We ran PBEsol on HSE06 geometries on a Se-vacancy complex (V_Si–Se_Si) in silicon (charge +1, spin 1/2, about Cs symmetry, nucleus: Se with 3 Si at 2.43 to 2.44 Å, part of the defect, 3.9 Å from the atom with the most spin) and found that its N↑ − N↓ in the atom's Voronoi cell is 0.010 electrons.